An interstitial N atom (Nᵢ) in rhodium metal [Fm3̄m, no. 225] (NH₃/H₂ atmosphere at 1 bar per gas, in the absence of compound formation) was studied in PBEsol on rescaled r2SCAN geometries (remark: the same calculation in r2SCAN missed its lab check on heats of solution), where its base-10 logarithm of the solid solubility of nitrogen at 100 °C in atoms per matrix atom equals -31.7, its base-10 logarithm of the solid solubility of nitrogen at 400 °C in atoms per matrix atom equals -17.0 and its base-10 logarithm of the solid solubility of nitrogen at 800 °C in atoms per matrix atom equals -9.9.
An O atom (bonded to 3 Hf at 2.03 to 2.16 Å; 2.2 Å from the defect's centre; 4.1 Å into the amorphous HfO2 from the electrode's outer plane) at an O vacancy (4.2 Å into the amorphous HfO2 from the electrode's outer plane) in a stack of metal-insulator-metal stack (amorphous HfO₂, TiN(001) electrodes, O excess of 5.2 atoms/nm²) was studied in LAK ΔSCF on r2SCAN geometries (remark: atoms' shifts narrowly missed their lab check; one small model of the interface; the stack has a lower, rebuilt form; includes a wider rearrangement of the stack; the shift's zero is unsure by a few tenths of an eV), where its O 1s binding energy shift with respect to the average in defect-free amorphous HfO₂ at 3–5.5 Å from the metal equals 0.57 eV.
Bis(cyclopentadienyl)ruthenium adsorbed on a full inhibitor layer of ethanol (bound by EtOH → C2H5O* + ½ H2; 5.7 per nm²), less one molecule per cell, on bare ruthenium(0001) (surface cell area 1.57 nm²) was studied in transition-state theory on optB88-vdW//r2SCAN+rVV10 (remark: not checked against measurements; with estimated vibrations), where its Arrhenius parameter Ea of molecular desorption at 250 °C equals 0.65 eV, its log10 of the rate constant for non-dissociative desorption in s⁻¹ at 150 °C equals 8.6, its log10 of the rate constant for non-dissociative desorption in s⁻¹ at 250 °C equals 10.1 and its log10 of the rate constant for non-dissociative desorption in s⁻¹ at 350 °C equals 11.1.
one added water molecule (whole or as two hydroxyls) in amorphous In-Ga-Zn oxide (In:Ga:Zn = 5:1:6) (at a site beside a void where it rests at charge 0 as two hydroxyls, with O bonded to Zn at 2.06 Å, In at 2.23 Å, In at 2.42 Å, and O bonded to Zn at 1.93 Å, Zn at 1.98 Å, Zn at 2.13 Å) was studied in hybrid DFT (HSE06) (remark: a learned potential made the glass; not checked against measurements, and a related check on crystals missed; one site in one model), where its relative energy of the two-OH form (intact molecule taken as zero) equals -1.10 eV.
polar orthorhombic (Pca21) Hf₀.₅Zr₀.₅O₂ with Ca on 3.12% of the cation sites and compensating vacancies on 1.56% of the O sites (epitaxially strained to the (111) plane of the polar phase at +2% biaxial strain, in its own lowest-energy orientation, single Zr₁₆Hf₁₅CaO₆₃ SQS) was studied in r2SCAN+rVV10, where its effective number of nearest neighbors of O equals 3.3 and its average length of bonds to O equals 2.147 Å.
aqueous [Cu(C2H3O2)(OH)]⁻ (linear, singlet, ligand bound by 1 carboxyl O; ligand, in any protonation state: acetate) was studied in B3LYP-D4/C-PCM with no outer waters, where its Cu–O(carboxyl) distance equals 1.882 Å and its Cu–OH bond length equals 1.847 Å.
lone manganese atom on a free-standing one-layer h-BN membrane with a 21.8° pentagon/heptagon tilt grain boundary of the N-N bonded type was studied in rev-vdW-DF2 on r2SCAN+rVV10 geometries (remark: the same calculation in r2SCAN+rVV10 missed its lab check), where its binding strength at the deepest site, measured from the isolated atom (positive if bound) equals 1.08 eV, its energy at the top of the pass-through barrier, relative to the atom far from the sheet equals 0.76 eV, its energy relative to an adatom on the pristine sheet at its deepest site equals -0.91 eV and its ΔETS for passing through the sheet (ref. adatom on pristine sheet) equals 0.92 eV.
Within r2SCAN + Boltzmann transport with a constant relaxation time, Li₂AuSb (lithium gold antimonide) [F4̄3m, no. 216] (r²SCAN geometry) (remark: this method missed its lab check on Hall coefficients for a constant mean free path; the lattice has imaginary phonons at 295 K in one or more functionals) is found to have an ordinary RH at 295 K (low-field limit, negative if electron-like) of -7.92 ×10⁻¹⁰ m³/C.
Within scalar-relativistic r2SCAN, the isolated neutral Na–Fe diatomic system (lowest electronic state obtained, classical binary collision, repulsive part of the potential only, sodium on iron at rest, incident energy in the lab frame) (remark: not checked against measurements) is found to have an elastic stopping cross section at 141 eV of 160 eV Å², an elastic stopping cross section at 424 eV of 266 eV Å², an elastic stopping cross section at 1412 eV of 411 eV Å² and an elastic stopping cross section at 4235 eV of 568 eV Å².
Within binary-encounter-Bethe (BEB) theory on Hartree-Fock orbitals with an ωB97M-V threshold, gaseous Ta(NtBu)(NEtMe)2 (name: (tert-butylimido)bis(ethylmethylamido)tantalum) (remark: not checked against measurements; Hartree-Fock's electronic state may differ from DFT's) is found to have a total electron impact ionisation cross-section at 8 eV of 0.357 Å², a total electron impact ionisation cross-section at 10 eV of 1.04 Å², a total electron impact ionisation cross-section at 12 eV of 2.42 Å², a total electron impact ionisation cross-section at 15 eV of 5.61 Å², a total electron impact ionisation cross-section at 20 eV of 13.6 Å² and a total electron impact ionisation cross-section at 30 eV of 25.7 Å².
Within r2SCAN on r2SCAN+rVV10 geometries, a surface Ta atom (bonded to 5 N, and to Si of the adsorbate; 0.6 Å below the adsorbate-free surface's top heavy atom) beside reacted SiMe3Cl (split into C3H9Si (on Ta) and Cl (on Ta)) on clean c-TaN(100) with a distorted structure (at a coverage of 0.65/nm²) (remark: the thin slab distorts; the surface is metastable, as it has a lower form; other products may be lower) is found to have an atoms-in-molecules (AIM) charge on Ta in the ground state of 1.79 e and a Bader atomic charge q(Ta) in the core-hole final state, hole charge counted of 1.23 e.
Within DFT (r2SCAN), zb-GaN:Zn,Si with Zn on 16.7% and Si on 16.7% of cation sites (zero stress, one Ga₃₂Zn₈Si₈N₄₈ special quasirandom structure (SQS)) (remark: not checked against measurements) is found to have a cell parameter a of 4.454 Å.